AlCo3 (space group P-6m2, no. 187) by GGA-PBEsol → magnetic moment per atom 0.98 μ_B/atom
IrLi2Na2O4 (space group C2/m, no. 12), (001) surface plane, 18.0 Å film by HISS → magnetic moment per atom 0.11 μ_B/atom
FePbO3 (space group R-3) by HSE06 hybrid DFT (remark: doubtful: the run may have ended in a false, metastable or unconverged electronic or spin state) → magnetic moment per atom 0.40 μ_B/atom
Al4Co2Ru3Ta (space group Amm2, no. 38), (010) surface plane, 8.4 Å film by r2SCAN meta-GGA → magnetic moment per atom 0.17 μ_B/atom
Zn2NiCo11Ru2 (space group I4/mmm, no. 139) by GGA-PBEsol → magnetic moment per atom 0.73 μ_B/atom
VSmO4, (101)-oriented film, about 9 Å thick, with S for the outermost O by GGA-PBEsol → magnetic moment per atom 0.83 μ_B/atom
CoCdMgAs2O8 (space group P1, no. 1) by PBEsol+SOC → magnetic moment per atom 0.23 μ_B/atom
Ni2Co5RuFe2 (space group Cm, no. 8) by GGA-PBEsol → magnetic moment per atom 1.29 μ_B/atom
CuAcTeO6 (space group P312, no. 149), (11-20) surface plane, 10.4 Å film by BEEF-vdW → magnetic moment per atom 0.11 μ_B/atom
L21 AlCo2Ti, (110) surface plane, 8.1 Å film by WC → magnetic moment per atom 0.00 μ_B/atom
FeN2 (space group Pnnm, no. 58), (010) surface plane, 9.1 Å film by r2SCAN+rVV10 → magnetic moment per atom 0.60 μ_B/atom
Pt5Ag3Mn (space group Imm2, no. 44) by r2SCAN meta-GGA → magnetic moment per atom 0.55 μ_B/atom
RuLi3Na2O4 (space group C2, no. 5) by HSE06 hybrid DFT → magnetic moment per atom 0.30 μ_B/atom
In4RhSc5 (space group P4/mmm, no. 123), (101) surface plane, 12.5 Å film by HSE06 hybrid DFT (remark: doubtful) → magnetic moment per atom 0.04 μ_B/atom
VCrTlI6 (space group P312, no. 149), (11-20) surface plane, 10.6 Å film by DFT-LDA → magnetic moment per atom 0.67 μ_B/atom
Ni5Pd4 (space group I4/mmm, no. 139) by r2SCAN meta-GGA → magnetic moment per atom 0.61 μ_B/atom
V7TiO16 (space group P1, no. 1) by BEEF-vdW → magnetic moment per atom 0.29 μ_B/atom
CrK3H6 (space group Fm-3m, no. 225), (110) surface plane, 5.9 Å film by GGA-PBEsol → magnetic moment per atom 0.30 μ_B/atom
Ti2CoSe4, (110)-oriented film, about 10 Å thick, with S for the outermost Se by GGA-PBEsol → magnetic moment per atom 0.13 μ_B/atom
α-V2Cu2O7 by WC (remark: not the ground state) → magnetic moment per atom 0.18 μ_B/atom
CoAuF6 (space group P-1, no. 2), two-dimensional structure, 1 layer by rMS-RPBEl → magnetic moment per atom 0.50 μ_B/atom
AlCoFe4, (110)-oriented film, about 8 Å thick by HSE06 hybrid DFT → magnetic moment per atom 2.15 μ_B/atom
ordered VSnS1.5Se2.5 (space group Cm, no. 8) by HSE12s → magnetic moment per atom 0.22 μ_B/atom
Co3Pt4Cu (space group P4/mmm), (110) surface, 7.6 Å film by optB88-vdW → magnetic moment per atom 0.91 μ_B/atom
SrCoGe2O6 (space group C2/c), (001) surface, 7.9 Å film by r2SCAN meta-GGA → magnetic moment per atom 0.30 μ_B/atom
PuK2Cl6 (space group C2/m, no. 12) by HSE06 hybrid DFT → magnetic moment per atom 0.44 μ_B/atom
NdAlSi2 (space group P-3m1) by PBEsol+SOC → magnetic moment per atom 0.84 μ_B/atom
UCu2As2 (space group P-3m1), (11-20) surface, 4.0 Å film by GGA-PBEsol → magnetic moment per atom 0.41 μ_B/atom
Pb2FeLiO6 (space group R3, no. 146) by HSE06 hybrid DFT (remark: doubtful: the run may have ended in a false, metastable or unconverged electronic or spin state) → magnetic moment per atom 0.10 μ_B/atom
YFeF6 (space group Fm-3m) by r2SCAN meta-GGA → magnetic moment per atom 0.62 μ_B/atom
Co2RhMo (space group P3m1, no. 156) by r2SCAN meta-GGA → magnetic moment per atom 0.91 μ_B/atom
NiCuCo8Ti2 (space group P-4m2, no. 115) by GGA-PBEsol → magnetic moment per atom 0.75 μ_B/atom